Calculated properties

Mg2CuAl3 (space group R-3m)
functional: r2SCAN
solar absorptance α_s (flat surface): 19 %
LSPR quality factor −ε′/ε″ (λ = 555 nm): 1.05
reflectance R at λ = 555 nm: 76 %
light transmittance τ_v of a layer of thickness 10 nm under daylight illumination: 15 %
ΔR between polarizations at 555 nm: 20 points
principal plasma energy ratio ħω_p,mid/ħω_p,max: 1

MgTe3 (space group Im-3m)
functional: r2SCAN
solar absorptance α_s (flat surface): 18 %
LSPR quality factor −ε′/ε″ (λ = 633 nm): 7.43
reflectance R at λ = 633 nm: 93 %
light transmittance τ_v of a layer of thickness 10 nm under daylight illumination: 71 %

Th2Pd (space group I4/mcm)
functional: r2SCAN
solar absorptance α_s (flat surface): 28 %
LSPR quality factor −ε′/ε″ (λ = 633 nm): 0.58
reflectance R at λ = 633 nm: 72 %
light transmittance τ_v of a layer of thickness 10 nm under daylight illumination: 16 %

SrCuGa (space group P6_3/mmc)
functional: r2SCAN
solar absorptance α_s (flat surface): 30 %
LSPR quality factor −ε′/ε″ (λ = 633 nm): 1.84
reflectance R at λ = 633 nm: 69 %
luminous transmittance T_lum at a film thickness of 10 nm: 55 %

TaNCl (space group P2_1/m), wavelength: 633, thickness: 10
functional: r2SCAN
solar absorptance α_s (flat surface): 70 %
light transmittance τ_v of a layer of thickness 10 nm under daylight illumination: 56 %
photon-energy span of the hyperbolic band: 0.65 eV
ΔR between polarizations at 633 nm: 30 points

Ni2AlSi3 (space group C222_1)
functional: r2SCAN
solar absorptance α_s (flat surface): 48 %
LSPR quality factor −ε′/ε″ (λ = 532 nm): 0.00
reflectance R at λ = 532 nm: 48 %
light transmittance τ_v of a layer of thickness 10 nm under daylight illumination: 24 %
ΔR between polarizations at 532 nm: 1 points

AlTi3N2 MAX phase
functional: r2SCAN
solar absorptance α_s (flat surface): 41 %
light transmittance τ_v of a layer of thickness 200 nm under daylight illumination: 0.0 %
principal plasma energy ratio ħω_p,mid/ħω_p,max: 1

Sc2HfHg3C2 (space group P-3m1)
functional: r2SCAN+rVV10
solar absorptance α_s (flat surface): 42 %
LSPR quality factor −ε′/ε″ (λ = 633 nm): 0.03
reflectance R at λ = 633 nm: 56 %
ΔR between polarizations at 633 nm: 0 points

CaZnGe (space group P-6m2)
functional: r2SCAN
solar absorptance α_s (flat surface): 54 %
LSPR quality factor −ε′/ε″ (λ = 555 nm): 0.00
reflectance R at λ = 555 nm: 54 %
light transmittance τ_v of a layer of thickness 10 nm under daylight illumination: 17 %
ΔR between polarizations at 555 nm: 20 points
principal plasma energy ratio ħω_p,mid/ħω_p,max: 1

Pt2Ge (space group Fm-3m)
functional: r2SCAN
solar absorptance α_s (flat surface): 37 %
LSPR quality factor −ε′/ε″ (λ = 800 nm): 0.42
reflectance R at λ = 800 nm: 63 %
light transmittance τ_v of a layer of thickness 10 nm under daylight illumination: 26 %
ΔR between polarizations at 800 nm: 0 points
principal plasma energy ratio ħω_p,mid/ħω_p,max: 1

B2 PbTe
functional: r2SCAN+rVV10
solar absorptance α_s (flat surface): 47 %
LSPR quality factor −ε′/ε″ (λ = 532 nm): 0.00
reflectance R at λ = 532 nm: 62 %
light transmittance τ_v of a layer of thickness 10 nm under daylight illumination: 10 %
ΔR between polarizations at 532 nm: 0 points
principal plasma energy ratio ħω_p,mid/ħω_p,max: 1

MgPtSn (space group P6_3mc)
functional: r2SCAN
solar absorptance α_s (flat surface): 33 %
LSPR quality factor −ε′/ε″ (λ = 633 nm): 0.76
reflectance R at λ = 633 nm: 56 %
light transmittance τ_v of a layer of thickness 10 nm under daylight illumination: 38 %
ΔR between polarizations at 633 nm: 23 points
principal plasma energy ratio ħω_p,mid/ħω_p,max: 0.91

tetragonal YSi2
functional: r2SCAN
solar absorptance α_s (flat surface): 32 %
LSPR quality factor −ε′/ε″ (λ = 633 nm): 0.57
reflectance R at λ = 633 nm: 66 %
ΔR between polarizations at 633 nm: 14 points
principal plasma energy ratio ħω_p,mid/ħω_p,max: 0.82

CaPt2B (space group P6_222)
functional: r2SCAN
solar absorptance α_s (flat surface): 44 %
LSPR quality factor −ε′/ε″ (λ = 633 nm): 0.00
reflectance R at λ = 633 nm: 54 %
light transmittance τ_v of a layer of thickness 10 nm under daylight illumination: 25 %
ΔR between polarizations at 633 nm: 9 points
principal plasma energy ratio ħω_p,mid/ħω_p,max: 0.59

CaGe (space group Cmcm)
functional: r2SCAN
solar absorptance α_s (flat surface): 62 %
LSPR quality factor −ε′/ε″ (λ = 633 nm): 0.00
reflectance R at λ = 633 nm: 35 %
light transmittance τ_v of a layer of thickness 10 nm under daylight illumination: 30 %
ΔR between polarizations at 633 nm: 16 points

VCoB3 (space group Cmcm)
functional: r2SCAN
solar absorptance α_s (flat surface): 43 %
LSPR quality factor −ε′/ε″ (λ = 450 nm): 0.02
reflectance R at λ = 450 nm: 53 %
ΔR between polarizations at 450 nm: 7 points

K3Li2Au (space group P4/nmm)
functional: r2SCAN
solar absorptance α_s (flat surface): 19 %
LSPR quality factor −ε′/ε″ (λ = 555 nm): 3.77
reflectance R at λ = 555 nm: 83 %
light transmittance τ_v of a layer of thickness 10 nm under daylight illumination: 82 %
ΔR between polarizations at 555 nm: 3 points

Li2BC (space group P-6m2)
functional: r2SCAN+rVV10
solar absorptance α_s (flat surface): 44 %
LSPR quality factor −ε′/ε″ (λ = 633 nm): 0.55
reflectance R at λ = 633 nm: 47 %

SrSnBi2 (space group P4/mmm)
functional: r2SCAN
solar absorptance α_s (flat surface): 22 %
LSPR quality factor −ε′/ε″ (λ = 532 nm): 1.45
reflectance R at λ = 532 nm: 77 %
light transmittance τ_v of a layer of thickness 10 nm under daylight illumination: 26 %
ΔR between polarizations at 532 nm: 3 points

YZnSb (space group P6_3/mmc)
functional: r2SCAN
solar absorptance α_s (flat surface): 41 %
LSPR quality factor −ε′/ε″ (λ = 555 nm): 0.41
reflectance R at λ = 555 nm: 63 %
light transmittance τ_v of a layer of thickness 10 nm under daylight illumination: 30 %
ΔR between polarizations at 555 nm: 3 points

Sc2Zr2Pt3Cu (space group Pn-3m)
functional: r2SCAN
solar absorptance α_s (flat surface): 40 %
LSPR quality factor −ε′/ε″ (λ = 633 nm): 0.74
reflectance R at λ = 633 nm: 62 %
light transmittance τ_v of a layer of thickness 10 nm under daylight illumination: 48 %
ΔR between polarizations at 633 nm: 0 points
principal plasma energy ratio ħω_p,mid/ħω_p,max: 1

K2MoAs2 (space group R-3)
functional: r2SCAN
solar absorptance α_s (flat surface): 67 %
light transmittance τ_v of a layer of thickness 200 nm under daylight illumination: 1 %
principal plasma energy ratio ħω_p,mid/ħω_p,max: 0.29
reflectance R at λ = 555 nm: 32 %
LSPR quality factor −ε′/ε″ (λ = 555 nm): 0.00
ΔR between polarizations at 555 nm: 10 points

LuNiSn4 (space group Cmcm)
functional: r2SCAN
solar absorptance α_s (flat surface): 36 %
LSPR quality factor −ε′/ε″ (λ = 633 nm): 0.19
reflectance R at λ = 633 nm: 63 %
light transmittance τ_v of a layer of thickness 10 nm under daylight illumination: 16 %
ΔR between polarizations at 633 nm: 4 points
average interband ε_2 from 800 to 2500 nm: 45.0

SrPdCd2 (space group Cmcm)
functional: r2SCAN
solar absorptance α_s (flat surface): 33 %
LSPR quality factor −ε′/ε″ (λ = 633 nm): 0.90
reflectance R at λ = 633 nm: 71 %
light transmittance τ_v of a layer of thickness 10 nm under daylight illumination: 40 %
ΔR between polarizations at 633 nm: 20 points
average interband ε_2 from 800 to 2500 nm: 35.4

BaCuGa3 (space group I4mm)
functional: r2SCAN+rVV10
solar absorptance α_s (flat surface): 37 %
LSPR quality factor −ε′/ε″ (λ = 532 nm): 0.30
reflectance R at λ = 532 nm: 54 %
light transmittance τ_v of a layer of thickness 10 nm under daylight illumination: 31 %
ΔR between polarizations at 532 nm: 23 points

Zr4N5 (space group C2/m)
functional: r2SCAN+rVV10
solar absorptance α_s (flat surface): 65 %
LSPR quality factor −ε′/ε″ (λ = 633 nm): 0.00
reflectance R at λ = 633 nm: 26 %

NaBaCu2As2 (space group P-3m1)
functional: r2SCAN+rVV10
solar absorptance α_s (flat surface): 58 %
LSPR quality factor −ε′/ε″ (λ = 1550 nm): 0.05
reflectance R at λ = 1550 nm: 55 %
ΔR between polarizations at 1550 nm: 35 points

Sc6Ru7Al16 (space group Fm-3m)
functional: r2SCAN
solar absorptance α_s (flat surface): 41 %
LSPR quality factor −ε′/ε″ (λ = 633 nm): 0.27
reflectance R at λ = 633 nm: 52 %
light transmittance τ_v of a layer of thickness 10 nm under daylight illumination: 33 %
ΔR between polarizations at 633 nm: 0 points
principal plasma energy ratio ħω_p,mid/ħω_p,max: 1

CaAuCd (space group Pnma)
functional: r2SCAN
solar absorptance α_s (flat surface): 33 %
LSPR quality factor −ε′/ε″ (λ = 350 nm): 0.61
reflectance R at λ = 350 nm: 49 %
light transmittance τ_v of a layer of thickness 10 nm under daylight illumination: 27 %
ΔR between polarizations at 350 nm: 21 points